Simulation summary

SnPtMg2 (P6_3/mmc), (0001) surface, 12.6 Å film by PET-MAD-S 1.6 (machine-learned potential) => surface energy per unit area 1.08 J/m^2
Ga4Ir2Sc3 (C2/m), (110) surface, 7.8 Å film by DFT-PBEsol => surface energy per unit area 1.73 J/m^2
Sc4AgCu (P4/mmm), (110) surface, 6.9 Å film by DFT-PBEsol => surface energy per unit area 1.21 J/m^2
Be2SeTe (I-42d), (110) surface, 11.4 Å film by WC (remark: doubtful: it includes the strain energy of another functional's geometry) => surface energy per unit area 0.71 J/m^2